DFT results

| Formula | Space group | Theory | Formation energy per atom [eV per atom] | experiment |
|---|---|---|---|---|
| tetragonal Fe2B | I4/mcm, No. 140 | DFT-HSE06 | -0.2 | formation enthalpy = -71.2 kJ/mol, or -0.246 eV/atom (tetragonal) |
| chalcopyrite CdSnAs2 | - | OFR2 | -0.2 | formation enthalpy = -60.7 kJ/mol |